## pair of neutral Co and Kr atoms in vacuum, head-on approach along the lowest potential curve found, at the stated c.m. energy
scalar-relativistic PBE0 results
remark: not checked against measurements
distance of closest approach at 1 eV: 2.158 Å
distance of closest approach at 3 eV: 1.848 Å
distance of closest approach at 10 eV: 1.544 Å
distance of closest approach at 30 eV: 1.290 Å
distance of closest approach at 100 eV: 1.017 Å
distance of closest approach at 300 eV: 0.800 Å

## pair of neutral He and Be atoms in vacuum, head-on approach along the lowest potential curve found, at the stated c.m. energy
scalar-relativistic ωB97M-V results
remark: not checked against measurements
distance of closest approach at 1000 eV: 0.0790 Å

## pair of neutral Cr and Re atoms in vacuum, head-on approach along the lowest potential curve found, at the stated c.m. energy
scalar-relativistic CCSD(T) results
remark: not checked against measurements; lacks spin-orbit coupling, which matters here; less sure, as one determinant describes the pair poorly
distance of closest approach at 1 eV: 1.658 Å
distance of closest approach at 3 eV: 1.560 Å

## an isolated pair of neutral Cu and Se atoms, lowest electronic state found, head-on collision, by centre-of-mass energy
scalar-relativistic Hartree-Fock results
remark: not checked against measurements
distance of closest approach at 1000 eV: 0.575 Å
distance of closest approach at 3000 eV: 0.3999 Å

## pair of neutral Zr and I atoms in vacuum, head-on approach along the lowest potential curve found, at the stated c.m. energy
scalar-relativistic Hartree-Fock results
remark: not checked against measurements
distance of closest approach at 1 eV: 2.166 Å
distance of closest approach at 3 eV: 2.069 Å
distance of closest approach at 10 eV: 1.866 Å
distance of closest approach at 30 eV: 1.602 Å
distance of closest approach at 100 eV: 1.269 Å
distance of closest approach at 300 eV: 0.972 Å

## an isolated pair of neutral Si and Ta atoms, lowest electronic state found, head-on collision, by centre-of-mass energy
scalar-relativistic ωB97M-V results
remark: not checked against measurements; lacks spin-orbit coupling, which matters here
distance of closest approach at 1 eV: 1.776 Å
distance of closest approach at 3 eV: 1.695 Å
distance of closest approach at 10 eV: 1.528 Å
distance of closest approach at 30 eV: 1.303 Å
distance of closest approach at 100 eV: 1.037 Å

## pair of neutral K and Ag atoms in vacuum, head-on approach along the lowest potential curve found, at the stated c.m. energy
scalar-relativistic LDA results
remark: not checked against measurements
distance of closest approach at 1 eV: 1.932 Å
distance of closest approach at 3 eV: 1.798 Å
distance of closest approach at 10 eV: 1.572 Å
distance of closest approach at 30 eV: 1.328 Å
distance of closest approach at 100 eV: 1.045 Å
distance of closest approach at 300 eV: 0.810 Å

## pair of neutral Ti and Cs atoms in vacuum, head-on approach along the lowest potential curve found, at the stated c.m. energy
scalar-relativistic LDA results
remark: not checked against measurements
distance of closest approach at 1 eV: 2.125 Å
distance of closest approach at 3 eV: 1.964 Å
distance of closest approach at 10 eV: 1.720 Å
distance of closest approach at 30 eV: 1.454 Å
distance of closest approach at 100 eV: 1.142 Å
distance of closest approach at 300 eV: 0.872 Å

## pair of neutral Ir and Hg atoms in vacuum, head-on approach along the lowest potential curve found, at the stated c.m. energy
scalar-relativistic Hartree-Fock results
remark: not checked against measurements; lacks spin-orbit coupling, which matters here
distance of closest approach at 1 eV: 2.370 Å
distance of closest approach at 3 eV: 2.146 Å
distance of closest approach at 10 eV: 1.877 Å
distance of closest approach at 30 eV: 1.601 Å
distance of closest approach at 100 eV: 1.293 Å

## an isolated pair of neutral Ca and Sb atoms, lowest electronic state found, head-on collision, by centre-of-mass energy
scalar-relativistic LDA results
remark: not checked against measurements
distance of closest approach at 1000 eV: 0.603 Å
distance of closest approach at 3000 eV: 0.4119 Å

## pair of neutral H and F atoms in vacuum, head-on approach along the lowest potential curve found, at the stated c.m. energy
scalar-relativistic r2SCAN results
remark: not checked against measurements
distance of closest approach at 1000 eV: 0.0823 Å

## an isolated pair of neutral Mo and Pb atoms, lowest electronic state found, head-on collision, by centre-of-mass energy
scalar-relativistic MP2 results
remark: not checked against measurements
distance of closest approach at 300 eV: 0.994 Å
distance of closest approach at 1000 eV: 0.746 Å
distance of closest approach at 3000 eV: 0.545 Å

## an isolated pair of neutral Tc and Sb atoms, lowest electronic state found, head-on collision, by centre-of-mass energy
scalar-relativistic Hartree-Fock results
remark: not checked against measurements
distance of closest approach at 1 eV: 2.305 Å
distance of closest approach at 3 eV: 2.104 Å
distance of closest approach at 10 eV: 1.830 Å
distance of closest approach at 30 eV: 1.549 Å
distance of closest approach at 100 eV: 1.239 Å
distance of closest approach at 300 eV: 0.963 Å

## pair of neutral O and Cd atoms in vacuum, head-on approach along the lowest potential curve found, at the stated c.m. energy
scalar-relativistic r2SCAN results
remark: not checked against measurements
distance of closest approach at 1000 eV: 0.4594 Å
distance of closest approach at 3000 eV: 0.2972 Å

## pair of neutral Cd and W atoms in vacuum, head-on approach along the lowest potential curve found, at the stated c.m. energy
scalar-relativistic MP2 results
remark: not checked against measurements
distance of closest approach at 300 eV: 0.971 Å

## pair of neutral Ni and Cs atoms in vacuum, head-on approach along the lowest potential curve found, at the stated c.m. energy
scalar-relativistic ωB97M-V results
remark: not checked against measurements
distance of closest approach at 1 eV: 1.945 Å
distance of closest approach at 3 eV: 1.785 Å
distance of closest approach at 10 eV: 1.573 Å
distance of closest approach at 30 eV: 1.348 Å
distance of closest approach at 100 eV: 1.090 Å
distance of closest approach at 300 eV: 0.869 Å

## pair of neutral C and Co atoms in vacuum, head-on approach along the lowest potential curve found, at the stated c.m. energy
scalar-relativistic LDA results
remark: not checked against measurements
distance of closest approach at 1 eV: 1.110 Å
distance of closest approach at 3 eV: 1.075 Å
distance of closest approach at 10 eV: 0.988 Å
distance of closest approach at 30 eV: 0.856 Å
distance of closest approach at 100 eV: 0.681 Å
distance of closest approach at 300 eV: 0.519 Å

## pair of neutral Zr and Bi atoms in vacuum, head-on approach along the lowest potential curve found, at the stated c.m. energy
scalar-relativistic ωB97M-V results
remark: not checked against measurements; lacks spin-orbit coupling, which matters here
distance of closest approach at 1 eV: 2.133 Å
distance of closest approach at 3 eV: 2.038 Å
distance of closest approach at 10 eV: 1.844 Å
distance of closest approach at 30 eV: 1.590 Å
distance of closest approach at 100 eV: 1.276 Å

## pair of neutral Si and I atoms in vacuum, head-on approach along the lowest potential curve found, at the stated c.m. energy
scalar-relativistic PBE0 results
remark: not checked against measurements
distance of closest approach at 1000 eV: 0.561 Å
distance of closest approach at 3000 eV: 0.3766 Å

## an isolated pair of neutral Al and Zn atoms, lowest electronic state found, head-on collision, by centre-of-mass energy
scalar-relativistic r2SCAN results
remark: not checked against measurements
distance of closest approach at 1000 eV: 0.4568 Å
distance of closest approach at 3000 eV: 0.3033 Å

## pair of neutral Cl and Se atoms in vacuum, head-on approach along the lowest potential curve found, at the stated c.m. energy
scalar-relativistic r2SCAN results
remark: not checked against measurements
distance of closest approach at 1000 eV: 0.521 Å
distance of closest approach at 3000 eV: 0.3462 Å

## pair of neutral H and La atoms in vacuum, head-on approach along the lowest potential curve found, at the stated c.m. energy
scalar-relativistic LDA results
remark: not checked against measurements
distance of closest approach at 1000 eV: 0.2162 Å
distance of closest approach at 3000 eV: 0.1159 Å

## an isolated pair of neutral Nb and Ag atoms, lowest electronic state found, head-on collision, by centre-of-mass energy
scalar-relativistic MP2 results
remark: not checked against measurements
distance of closest approach at 1000 eV: 0.690 Å
distance of closest approach at 3000 eV: 0.4879 Å

## pair of neutral Ge and Ag atoms in vacuum, head-on approach along the lowest potential curve found, at the stated c.m. energy
scalar-relativistic Hartree-Fock results
remark: not checked against measurements
distance of closest approach at 1000 eV: 0.632 Å
distance of closest approach at 3000 eV: 0.4569 Å